Simulation summary

Q: What does DFT-r2SCAN give for ordered Zr0.5Ti0.5B2 in P6/mmm, no. 191?
A: The K_0 is 250 GPa.